Computed values

P6_3mc AlN (11-20) on top of Cmc2_1 Zn2PN3 (100)
functional: r2SCAN+rVV10 with HSE06 band edges
ΔE_v (AlN relative to Zn2PN3): -0.118 eV
ΔE_c (AlN relative to Zn2PN3): 1.31 eV

F-43m ZnS (110) covered by I4/mmm La2BiO2 (101)
functional: r2SCAN+rVV10
shortest film–substrate distance: 1.97 Å
interface dipole potential step ΔV: -2.61 eV

Hf2AlN [R-3m, no. 166]
functional: r2SCAN
shear modulus: 96 GPa
elastic modulus: 240 GPa

R-3m Ba3V2O8 (01-15) on top of C2/m Al2O3 (100)
functional: r2SCAN+rVV10 with HSE06 band edges
ΔE_v (Ba3V2O8 relative to Al2O3): -0.744 eV
ΔE_c (Ba3V2O8 relative to Al2O3): -2.04 eV

BP (110) with a Sc overlayer
functional: r2SCAN
specific interfacial energy: -2.26 J/m2

Fm-3m LiCl (100) on top of Fd-3m C (100), coincidence cell 2
functional: r2SCAN+rVV10 with HSE06 band edges
ΔE_v (LiCl relative to C): -1.67 eV
ΔE_c (LiCl relative to C): 0.919 eV

Fddd Sc2S3 (001) on top of Fddd Sc2Se3 (001)
functional: r2SCAN+rVV10 with HSE06 band edges
ΔE_v (Sc2S3 relative to Sc2Se3): -1.02 eV
ΔE_c (Sc2S3 relative to Sc2Se3): -0.338 eV

(114)-oriented MgPd11P2 surface [P4/mmm, no. 123]
functional: r2SCAN
electron work function: 4.9 eV

Im-3m W (100)/P6_3mc GaN (10-10) stack
functional: r2SCAN+rVV10 with HSE06 band edges
remark: this method failed a lab check: a barrier's change between two metals on one substrate
n-type barrier height: 1.15 eV
p-type barrier height: 2.05 eV
lab value: W on GaN: Schottky barrier for electrons 0.8 eV

F-43m BeS (100) covered by I4/mcm Mo2B (001)
functional: r2SCAN+rVV10
remark: this method failed a lab check: work of separation
work of separation: 2.18 J/m2

TiVW2 [Fm-3m, no. 225]
functional: r2SCAN
shear modulus: 56 GPa
elastic modulus: 154 GPa

Pnma MoO3 (100) covered by P2_1/m In6S7 (001)
functional: r2SCAN+rVV10
work of separation: 0.286 J/m2
shortest film–substrate distance: 2.33 Å
interface dipole potential step ΔV: -1.23 eV

P4_2/mnm SnO2 (110) on top of P6_3mc CdS (10-10)
functional: r2SCAN+rVV10 with HSE06 band edges
ΔE_v (SnO2 relative to CdS): -1.53 eV
ΔE_c (SnO2 relative to CdS): -0.867 eV

Gd on AlGaAs2(001)
functional: r2SCAN with HSE06 band edges
remark: this method failed a lab check: a barrier's change between two contacts on one III–V crystal; this method failed a lab check: a barrier's change between two nitrides or other such compounds on Si or Ge; 4f levels left out
n-type barrier height: 0.471 eV
p-type barrier height: 1.27 eV

CsScHf3Zr8N16 [R-3m, no. 166]
functional: r2SCAN
energy released on reaction with solid Cu: 0.00 eV per Cu atom
first-step mass gain due to Cu uptake: 0.0 %

F-43m ZnS(100) on Fm-3m CaO(100)
functional: r2SCAN+rVV10 with HSE06 band edges
ΔE_v (ZnS relative to CaO): 1.17 eV
ΔE_c (ZnS relative to CaO): -0.734 eV